DFT results

Task: estimate the PET-OMat-S (machine-learned potential) result for YB3O6 (yttrium metaborate) (space group Ibam) (ε_biax = +1.2% in the (100) plane).
Answer: mean atomic volume 10.2 Å3/atom